DFT results

* Zn6HgSe3Te4 (space group R3m): MACE-MPA-0 (machine-learned potential) cell volume per atom 28 Å³/atom
* K2AcYSe4 (space group P2/m): DFT (PBEsol) cell volume per atom 31 Å³/atom
* Mg2Os2P (space group P4/mbm): r2SCAN meta-GGA density of states within about 0.2 eV of the Fermi energy 0.229 states/eV per atom
* CuSiO3 (space group Pmma), -0.5% biaxial strain in the (001) plane: SevenNet-0+D3(BJ) (machine-learned potential) (remark: not the ground state; without LO-TO splitting) highest phonon wavenumber at q = 0 (without LO–TO splitting) 910 cm⁻¹
* Ba2CaAl (space group P4mm): DFT (PBEsol) minimum optical phonon frequency ω_min at the Γ point (imaginary modes negative) 39.92 cm⁻¹, ab-plane electron-phonon resistivity at room temperature 66.90 uOhm cm, phonon-limited resistivity along the c axis at room temperature 179.0 uOhm cm, electron-phonon coupling constant λ 0.624, electronic mean free path ℓ at room temperature 2.840 nm
* Na2AgSn (space group F-43m): DFT (PBEsol) ΔE_f -0.1 eV/atom
* PbHfSe3 (space group P-1): r2SCAN meta-GGA (remark: without LO-TO splitting) highest phonon wavenumber at q = 0 (without LO–TO splitting) 218 cm⁻¹
* RbSnTe2F (space group P21/m): LAK calculated energy gap 0.0 eV
* InGa5Sb6 (space group R3): PET-OMAD-S (machine-learned potential) (remark: without LO-TO splitting) highest phonon wavenumber at q = 0 (without LO–TO splitting) 213 cm⁻¹
* Ag2ZnSiO4 (space group Pc), -1% uniaxial strain along [001]: PET-MAD-S 1.6 (machine-learned potential) strain energy E_s 0.282 meV per atom, σ (uniaxial, tension positive) -0.693 GPa
* AgPd2Sn (space group P4mm): PET-OMat-S (machine-learned potential) cell volume per atom 18 Å³/atom
* SiSn (space group Pnnm): PBEsol on HSE06 bands + spin-orbit coupling direction-averaged μ_e at room temperature 1549 cm2/V·s, isotropically averaged hole mobility (T = 300 K) 4550 cm2/V·s